crystal & symmetry & system & method & remark & result \\
\hline
amorphous InGaO_x (In/Ga = 3/1) & - & In atom (bonded to 6 O; 2.64 Å from the defect) at interstitial H (charge -1; as a hydroxyl; nearest metals Ga at 2.3 Å, In at 2.6 Å, In at 2.8 Å, Ga at 3.0 Å and In at 3.3 Å) & r2SCAN & such values missed their lab check, which had only other elements; a learned potential made the glass; the structure isn't a minimum in HSE06; it may ionize in a larger cell; metals trap two of the electrons, and in HSE06 such forms are almost never as stable as charge +1; includes a lasting rearrangement of the glass & C_Q (e²qQ/h) of ¹¹⁵In -220 MHz; electric field gradient asymmetry parameter 0.62 \\
otherwise hydrogen-covered diamond (111) surface & - & reaction Br* + H* → HBr(g) (recombinative desorption) at two neighbouring top atoms (C-Br and C-H), periodic cell with a 0.88 nm² cross section & r2SCAN+rVV10 & its k-points omit Γ, so the gap may be too wide & pre-reaction HOMO level of the slab relative to E$_{vac}$ -4.54 eV; lowest unoccupied orbital energy of the unreacted slab on the vacuum scale -1.51 eV \\
amorphous GaZnO_x (Ga/Zn = 2/1) & - & Zn atom (bonded to 3 O; 2.93 Å from the defect) at interstitial H (charge +1; as a hydroxyl; nearest metals Ga at 2.3 Å, Ga at 2.5 Å, Ga at 2.5 Å, Ga at 2.7 Å and Zn at 2.8 Å) & LAK on r2SCAN geometries & such values missed their lab check; a learned potential made the glass; includes a lasting rearrangement of the glass; the sign means little, as η is near 1 & C_Q(⁶⁷Zn) 43.0 MHz \\
TiSi & Pnma & In on Ti's site & optB86b-vdW on r2SCAN geometries & not checked against measurements & dissolution energy of In with elemental bulk In and Ti as reference states 4.15 eV \\
neutral aqueous hydrolysis of Ti(OH)$_2$F–OTi(OH)$_3$ (a cluster mimicking TiO$_2$) at the Ti–O bond & - & model with 3 extra explicit waters, bond hydrolysis in pure water & r2SCAN-D4/SMD//B3LYP-D4 & this method missed its lab check; the metal has fewer neighbors than in many solids, so may react far more easily than its film; the metal may hold too few waters; ωB97M-V's barriers on metals are below measured ones; forms with a further bridge, which can be much lower, were left out & log₁₀(k$_{TST}$/s⁻¹) per bond (pure H₂O, 25 °C) 4.7 \\
HfZrO4 & Pc & Si on Hf's site next to Si on Hf's site, polar orthorhombic phase, Hf and Zr in alternate (001) planes, charge +1, spin 1/2, about C1 symmetry, nucleus: O with 1 Si at 1.65 Å and 2 Zr at 2.18 to 2.34 Å, 2.56 Å from the atom with the most spin & r2SCAN on HSE06 geometries & a lower, rearranged state exists; in a test radical the isotropic part was over 25% off the all-electron value & isotropic hyperfine interaction with the oxygen-17 nucleus -18.3 MHz; ¹⁷O anisotropic hfi parameter (A∥ − a)/2 -11.4 MHz \\
HfAl$_2$O$_5$ (amorphous) & - & reaction Hf-O + NH3 → Hf-NH2 + H-O of one molecule with one Hf-O bond, arithmetic mean across 2 typical bonds & PBE0-D3(BJ) on r2SCAN+rVV10 geometries & barely checked against measurements; a learned potential made the glass; probably about 0.2 eV too low, to judge by coupled cluster on molecules; the search is unsure in glasses with a metal; the molecule may have easier ways to react; at some sites the attacked bond doesn't fully break & reaction barrier measured from the free molecule and the empty glass 2.28 eV \\
iron cluster (n = 5) on a bare GaN(10$\bar{1}$0) substrate & - & most stable configuration found, no reaction with the surface & r2SCAN+rVV10 & this method missed its lab check; the intact adatom is only metastable; rests on an intact structure that is metastable against reacting with the surface & adatom detachment energy (one atom, final state an isolated adatom) 1.22 eV \\
monoclinic HfO$_2$ & - & Lu-on-Hf substitution next to a W-on-Hf substitution (Lu$_{Hf}$–W$_{Hf}$), charge -1, spin 1, about C1 symmetry, nucleus: Hf with 7 O at 2.04 to 2.24 Å, 3.41 Å from the atom with the most spin & HSE06 & hardly checked against measurements for such a metal; the isotropic part lacks core polarization & Hf-177 isotropic HFCC 8.34 MHz; ¹⁷⁷Hf anisotropic hyperfine parameter b (A∥ = a + 2b) 0.26 MHz \\
C-doped GaSb (F-43m, 6.25% of Sb sites substituted, 1.1×10²¹ cm⁻³) & - & regular array of uncharged dopant atoms, r2SCAN+rVV10-optimized cell of the undoped host, spin-orbit effects omitted & HSE06 on r2SCAN geometries & not checked against measurements & valence band maximum relative to the Fermi level in the undoped crystal with the same hole density and a uniform neutralising background 0.388 eV \\
W diffusion along the Σ19 (116)[1-10] symmetric tilt grain boundary in bcc Mo & - & - & PBEsol & the same calculation in r2SCAN missed its lab check; may depend on the cell's width & activation energy in the easiest direction minus the bulk value -2.93 eV; E$_a$,gb(min) − E$_a$,bulk + ΔE$_{seg}$ -2.92 eV \\
Zn4SeS3 & P-43m & Mo on Zn's site, an ordered alloy & r2SCAN with HSE06 band edges & - & highest stable charge q 2 e; q$_{min}$ (lowest stable charge state) -1 e \\
hcp Zr bicrystal boundary of symmetric tilt type, GB plane (11$\bar{2}$5), tilt axis [1$\bar{1}$00] & - & - & PBEsol + Landauer transport & the same calculation in r2SCAN missed its lab check; may depend on the cell's size; the boundary changed form in its last relaxation & AR 3.09 fΩ m²; average probability of electron reflection 65.4 %; area-normalized Landauer conductance 0.2116 ×10¹⁵ S/m² \\
interstitial Ga in a-SiOₓ with stoichiometry parameter x = 1.75 & - & in charge state +1, E$_F$ = (E$_{VBM}$ + E$_{CBM}$)/2, averaged over the most favourable site per cell & PBEsol on r2SCAN geometries & not checked against measurements; the glass is a bond-switching model & solution energy with bulk gallium as the reference state 1.67 eV; solution energy relative to an isolated Ga atom -1.39 eV \\
TaN & Fm$\bar{3}$m, cubic & freestanding (100) thin film (t = 1.76 nm), decomposed using atomic-sphere projections, conduction along [011] at 300 K, film of 8 atomic planes & r2SCAN & - & relative contribution of atomic layer 7 from the top (tantalum and nitrogen) to the ballistic conductance 14.1 %; relative contribution of atomic layer 8 from the top (tantalum and nitrogen) to the ballistic conductance 13.6 % \\
interstitial fluorine in amorphous InGaZnO$_4$ quenched at 3 K/ps & - & - & HISS & a learned potential made the glass; not checked against measurements; a lower hop is often missed; one hop doesn't show how mobile it is & site-to-site standard deviation of the lowest single-hop migration barrier of F in charge state -1 0.41 eV \\
alpha-quartz SiO$_2$ & P3$_2$21, trigonal & Cd-on-Si substitution (Cd$_{Si}$), charge +2, spin 2, about C2 symmetry, nucleus: Si with 4 O at 1.60 to 1.63 Å, 3.59 Å from the atom with the most spin, mean of 2 alike & PBEsol on HSE06 geometries & a lower, rearranged state exists; the ground state is unsure & Voronoi spin population of the atom -0.001 electrons \\
Si-O bond breaking by acid hydrolysis (H$_3$O⁺, aqueous) in the SiF$_3$-OSiH$_3$ cluster model of SiO$_2$ & - & 6 extra explicit H2O, [etchant] = 1 M, associative pathway & LC-ωPBE-D3(BJ)/SMD//B3LYP-D4 & this method missed its lab check; rough, as its top isn't a saddle; probably too high, as the hydronium must stay beside the bond & ΔG‡ at 25 °C (maximum rise in G from the reactants or any prior minimum) 44.8 kJ/mol; log₁₀(k$_{TST}$/s⁻¹) per bond (25 °C, [etchant] = 1 M) 5.0 \\
the reaction Al(CH3CH(CH2)CH3)2(EtCp)* → Al(CH3CH(CH2)CH3)(EtCp)* + CH3CH(CH2)CH3* on Al/Ru-terminated RuAl(110) & - & - & harmonic transition-state theory on RPBE//rev-vdW-DF2 & - & common logarithm of the reaction probability per molecule striking the surface from the gas at 300 °C -4.9 \\
La$_2$Si$_2$O$_7$ (amorphous) & - & reaction Si-O + NH3 → Si-NH2 + H-O of one molecule with one Si-O bond, reaction at Si in 4-fold O coordination, cleaving a representative 1.71 Å bond to O that is linked to 2 Si and 1 La at 88° and 127° to the cleaved bond & PBE0-D3(BJ) on r2SCAN+rVV10 geometries & a learned potential made the glass; the highest of 2 saddles; a higher saddle may lie on the way & calculated E$_{LUMO}$ − E$_{HOMO}$ at Γ for the TS cell 6.68 eV \\
AlSb & - & interstitial Mg (Mg$_{i}$), q = +2, without phonon-carrier scattering & r2SCAN + T-matrix and Boltzmann transport & this method missed its lab check on dopants that give free carriers; the defect's scattering is probably a little low & defect concentration n$_d$ that lowers κ$_L$ by 10% at 300 K 9.9e+18 cm^-3; defect concentration n$_d$ that lowers κ$_L$ by 50% at 300 K 1.7e+20 cm^-3 \\
BN & - & N recoil, h-BN structure, bonded to 3 B, 192-atom cell, 0 K, r2SCAN+rVV10 lattice parameters, PKA direction [0.76 -1 0.24 -0.22] in four-index notation, 24° off-bond, 0.6 Å impact parameter on the B atom 1.3 Å ahead, individual trajectory, recoil energy 32.6 eV & r2SCAN molecular dynamics & - & time at which the potential energy reaches its maximum 30.8 fs; distance between the recoiling atom and its original site at the time of maximum PE 2.25 Å; minimum B–B distance reached in the cell 1.69 Å; B–N distance of closest approach in the simulation cell 0.98 Å; minimum N–N distance reached in the cell 1.40 Å \\
amorphous oxide with a metal composition of In:Ga:Zn = 3:1:1 & - & O atom (bonded to 1 In and 2 Ga; 2.30 Å from the defect) at interstitial H (charge -1; as a hydroxyl; nearest metals Ga at 2.5 Å, In at 2.6 Å, In at 2.6 Å, Ga at 2.6 Å and In at 3.1 Å) & HSE06 on r2SCAN geometries & such values missed their lab check; a learned potential made the glass; metals trap two of the electrons, and in HSE06 such forms are almost never as stable as charge +1 & C_Q (e²qQ/h) of ¹⁷O 6.85 MHz \\
IrF$_4$* dissociation to IrF$_3$* + F* at the (100) surface of iridium & - & - & optB88-vdW//rev-vdW-DF2 & this method puts whole depositions too far uphill & reaction energy with each species adsorbed separately -0.62 eV \\